DFT results

- V2WNb2C5 (R-3m), +1% biaxial strain in the (0001) plane: DFT-PBE density of states N(E) averaged over approximately EF ± 0.2 eV 0.512 states/eV per atom